Simulation summary

- trigonal SnW$_2$Se$_8$ (space group P-3m1): rev-vdW-DF2 ΔH$_f$ 0.07 eV atom⁻¹